DFT results

Compound & Symmetry & Case & Functional & Remark & Result \\
\hline
orthorhombic ScGe & No. 63 & - & r²SCAN & not checked against measurements & specific Sharvin conductance, (001) plane 0.779 ×10¹⁵ S/m²; specific Sharvin conductance, (100) plane 0.231 ×10¹⁵ S/m²; specific Sharvin conductance, (010) plane 0.316 ×10¹⁵ S/m²; specific Sharvin conductance, (110) plane 0.253 ×10¹⁵ S/m²; specific Sharvin conductance, (101) plane 0.580 ×10¹⁵ S/m²; specific Sharvin conductance, (011) plane 0.732 ×10¹⁵ S/m² \\
otherwise H-covered Si(110) & - & band of the Si-H stretch of SiH bonded to three Si (one mode per cell) at the reacting site before the step SbH3(g) → SbH2* + H* (at two bonded surface atoms (bare Si and bare Si)), 1.3 nm² cell & r2SCAN+rVV10 & - & ω$_{harm}$ 2157 1/cm; Morse-corrected vibrational frequency 2077 1/cm; harmonic band position after H → D exchange 1551 1/cm \\